DFT results

When a v_In (q = 0) center (site 3 of 3) in Ga₂In₃N₅ (Cm, monoclinic) (30 atoms per supercell) is calculated with HSE12s, the calculated widest band gap in the vicinity of the Fermi level is 0.248 eV, the calculated ε(lowest unoccupied) − ε(highest occupied) is 0.248 eV, the net magnetic moment of the simulation cell (spin only) is 3 μB and the largest local magnetic moment (spin contribution) is 0.579 μB.
When a neutral Te-on-Zn antisite (next to 4 Te) in Zn2SeTe (Pmm2) (24-atom cell, from the pure elements) is calculated with MACE-MPA-0 (machine-learned potential), the defect formation enthalpy ΔHf is 2.69 eV.
We ran DFT (r2SCAN) on In4Al4PAs7 (R3m) and found that its a-axis length is 4.146 Å and its unit cell dimension c is 81.39 Å.
When a v_In (q = 0) center (site 2 of 2) in Ga₂In₂S₃Se (R3m, rhombohedral) (32 atoms per supercell) is calculated with r²SCAN+D3(BJ) (remark: doubtful: the moment doesn't fit the electron count, so bands are partly filled on this k-mesh), the net magnetic moment of the simulation cell (spin only) is 0.783 μB and the largest local magnetic moment (spin contribution) is 0.191 μB.
When AlIn₂Sb₃ (100) (Pmmn, orthorhombic) (t_film = 10.0 Å) is calculated with DFT (r2SCAN), the density of states within about 0.2 eV of the Fermi energy is 0.326 states/eV per atom.
When an As_Sn center (site 2 of 6) in Sn₃Ge₄ (P1, triclinic) (1 of 12 replaced) is calculated with DFT (r2SCAN), the a-axis length is 4.290 Å, the unit-cell edge length b is 9.582 Å, the unit cell dimension c is 10.45 Å, the mean distance between the dopant and its 4 nearest neighbours is 2.654 Å and the volume change per atom is -0.590 %.
When V₄TiZrN₂ (Imma, orthorhombic) is calculated with PET-OMat-S (machine-learned potential), the arithmetic mean of the Voigt and Reuss shear moduli is 74.79 GPa, the VRH-averaged elastic modulus E is 198.6 GPa, the largest normal-mode wavenumber at the simulation cell's Brillouin-zone center is 585.8 cm-1, the mixing energy relative to TiV₂N and ZrV₂N in the P4/nmm structure is 26.16 meV/atom, the Poisson's ratio from the Hill-averaged bulk and shear moduli is 0.328 and the vL (polycrystal) is 6.896 km s⁻¹.
When GaK (Pnma, orthorhombic) is calculated with DFT (r2SCAN), the formation energy per atom is -0.12 eV atom⁻¹.
We ran DFT (PBEsol) on Co₆TiTa (Cmmm, orthorhombic) and found that its magnetic moment is 0.63 μB per atom.
We ran DFT (r2SCAN) on IrRuBaGe₂ (100) (I-4m2, tetragonal) (t_film = 12.8 Å) and found that its workfunction is 3.73 eV.
When Na substituting for Ca (next to 5 Ca, 8 Mg and 1 Sc) in Ca3Mg4Sc (P4/mmm) (1 in 12) is calculated with DFT (PBEsol), the energy of substitution is 0.59 eV.
When a v_Ga (q = 0) center in GaNi₂GeO₆ (R3, rhombohedral) (relative to the pure elements, supercell of 40 atoms) is calculated with hybrid DFT (HSE06) (remark: doubtful: it includes the strain energy of another functional's geometry), the defect formation enthalpy ΔHf is 6.88 eV.
When Ba2CuGe2O7 (P-421m) is calculated with vdW-DF2, the magnetic moment is 0.08 μB per atom.
When a Pb_Cu center in CdCu₂GeS₂Se₂ (C2, monoclinic) (1 of 8 replaced) is calculated with hybrid DFT (HSE06), the calculated widest band gap in the vicinity of the Fermi level is 1.045 eV and the calculated ε(lowest unoccupied) − ε(highest occupied) is 0.000 eV.
We ran DFT (r2SCAN) on MnCa₂N₃ (001) (P-1, triclinic) (t_film = 17.3 Å) and found that its density of states within about 0.2 eV of the Fermi energy is 0.169 states/eV per atom, its spin polarization near EF is 99.82 % and its largest local magnetic moment (spin contribution) is 0.880 μB.
We ran DFT (PBEsol) on BaVF6 (R-3m) and found that its lowest zone-center optical phonon frequency (negative if imaginary) is 19.80 cm-1.